Rb2K3TlF6 in C2/m / DFT-r2SCAN / rubidium 4p occupation number per atom: 5.9 / centre of gravity of the occupied Rb 4p states with respect to the top of the valence band: -8.64 eV / potassium 3p occupation number per atom: 6.0 / centre of gravity of the occupied K 3p states with respect to the top of the valence band: -11.11 eV / thallium 6s occupation number per atom: 1.8 / centre of gravity of the occupied Tl 6s states with respect to the top of the valence band: -2.61 eV
Sn4Pt3Rh in P2/m / DFT-r2SCAN / tin 5p occupation number per atom: 2.5 / mean energy of the filled tin 5p states measured from the Fermi level: -3.72 eV
HfMn2F8 in C2/m / r²SCAN+U / manganese 3d occupation number per atom: 5.1 / centre of gravity of the occupied Mn 3d states with respect to the top of the valence band: -1.58 eV / hafnium 5d occupation number per atom: 1.4 / centre of gravity of the occupied Hf 5d states with respect to the top of the valence band: -5.43 eV / fluorine 2p occupation number per atom: 5.6 / centre of gravity of the occupied F 2p states with respect to the top of the valence band: -4.18 eV
Dy2CuGe6 in Amm2 / DFT-r2SCAN / dysprosium 5d occupation number per atom: 2.3 / mean energy of the filled dysprosium 5d states measured from the Fermi level: -2.99 eV / copper 3d occupation number per atom: 9.7 / mean energy of the filled copper 3d states measured from the Fermi level: -4.45 eV / germanium 4s occupation number per atom: 1.4 / mean energy of the filled germanium 4s states measured from the Fermi level: -8.86 eV